| formula | symmetry | functional | result |
|---|---|---|---|
| BaPb2S3 | Immm | r²SCAN+rVV10 | band centre from the valence band top (filled shells, S 3p) -1.89 eV |
| La₃TiSe₆ | Cmc2₁, orthorhombic | r²SCAN+rVV10 | band centre from the valence band top (filled shells, Se 4p) -3.09 eV |
| BiCuNiSe₃ | P2₁2₁2₁, orthorhombic | r2SCAN | band centre from the valence band top (filled shells, Ni 3d) -1.75 eV; electrons per atom (filled shells, Se 4p) 4.6; band centre from the valence band top (filled shells, Se 4p) -3.50 eV |
| Mg₂AuInSe₄ | I4̄2m, tetragonal | r²SCAN+rVV10 | band centre from the valence band top (filled shells, Se 4p) -2.61 eV |
| KCeCu₂Cl₈ | P1̄, triclinic | r²SCAN+U | band centre from the valence band top (filled shells, Cu 3d) -1.63 eV; electrons per atom (filled shells, Cl 3p) 5.4; band centre from the valence band top (filled shells, Cl 3p) -2.84 eV |
| K₃La₃SnS₈ | R3̄m, rhombohedral | r²SCAN+rVV10 | band centre from the valence band top (filled shells, Sn 5s) -6.80 eV; electrons per atom (filled shells, Sn 5p) 1.9; electrons per atom (filled shells, S 3p) 4.9; band centre from the valence band top (filled shells, S 3p) -1.05 eV |
| Tl₂PdBr₃Cl | Amm2, orthorhombic | r²SCAN+rVV10 | band centre from the valence band top (filled shells, Br 4p) -2.55 eV; electrons per atom (filled shells, Cl 3p) 5.4; band centre from the valence band top (filled shells, Cl 3p) -3.13 eV |
| ScSbTe₃ | Pnma, orthorhombic | r²SCAN+rVV10 | band centre from the valence band top (filled shells, Te 5s) -10.85 eV; electrons per atom (filled shells, Te 5p) 4.5; band centre from the valence band top (filled shells, Te 5p) -2.36 eV |
| ordered TlBr₀.₂₅Cl₀.₇₅ | Pmmm, orthorhombic | r²SCAN+rVV10 | band centre from the valence band top (filled shells, Cl 3p) -2.08 eV |
| CdInPSe | R3m, rhombohedral | r²SCAN+rVV10 | band centre from the valence band top (filled shells, P 3p) -2.18 eV; electrons per atom (filled shells, Se 4p) 5.0; band centre from the valence band top (filled shells, Se 4p) -2.34 eV |
| K3Ca2USe6 | C2/m | r²SCAN+rVV10 | band centre from the valence band top (filled shells, Se 4p) -1.34 eV |
| Cu2InVSe4 | Ama2 | r2SCAN | band centre from the valence band top (filled shells, V 3d) -2.45 eV; electrons per atom (filled shells, Se 4p) 4.6; band centre from the valence band top (filled shells, Se 4p) -3.02 eV |